Calculated properties

According to r2SCAN meta-GGA, Mn (R-3m) (+2% biaxial strain in the (0001) plane) has an out-of-plane strain normal to (0001) of -1.367 %. At the r2SCAN+D3(BJ) level, ordered MgS0.8Te0.2 (I-4m2) shows a lowest zone-centre optic mode frequency (negative when imaginary) of 53.00 1/cm, a ⟨ε∞⟩ of 4.091, a n∞ (orientational average) of 2.023 and a Δn (ne − no) of -0.004. At the DFT-LDA level, Au3Cu2Ag (C2/m) shows a density of states within about 0.4 eV of the Fermi energy of 0.269 states/eV per atom. According to r2SCAN meta-GGA, ordered In1.5Ga0.5S3 (R3) has a lowest zone-centre optic mode frequency (negative when imaginary) of 65.92 1/cm. At the DFT (PBEsol) level, LaCu2AsP (I4mm) shows a computed band-gap energy of 0.00 eV. At the PET-OMAD-S (machine-learned potential) level, TiNbNi2Zn2 (P-3m1) (external pressure of 20 GPa) shows a volume of 11.9 A^3/atom. According to LDA (VWN), V5Pt (Cmmm) has a density of states within about 0.2 eV of the Fermi energy of 0.875 states/eV per atom. At the rVV10 level, TaWSe2Te2 (P3m1) (biaxially strained by -0.5% in the (0001) plane) (remark: without LO-TO splitting) shows a top zone-centre optical mode of 257 1/cm. At the r2SCAN50+SOC level, PbSiO4 (C2221) shows a computed band-gap energy of 6.08 eV. According to HSE06 hybrid DFT, GaAl4N2As3 (I-4m2) has an enthalpy of formation of -0.57 eV/atom. According to HSE06 hybrid DFT, MoN (P6_3/mmc) (biaxially strained by -1.2% in the (11-20) plane) has a lowest zone-centre optic mode frequency (negative when imaginary) of 126.1 1/cm. According to LAK, AlBN2 (R3m) has a computed band-gap energy of 4.25 eV. At the r2SCAN meta-GGA level, LaSCl (Pnma) shows an enthalpy of formation of -2.62 eV/atom. At the DFT (PBEsol) level, CuAl5 (P-3m1) (on the lattice of AgAl5) shows a ρλ figure of merit for c-axis transport of 7.973 10⁻¹⁶ Ω m². According to r2SCAN meta-GGA, La2PtCuN (P4/mmm) has a volume of 20.1 A^3/atom. At the DFT-LDA level, Pb4CoCuAg2N2 (I4/mmm) shows a density of states within about 0.2 eV of the Fermi energy of 0.472 states/eV per atom.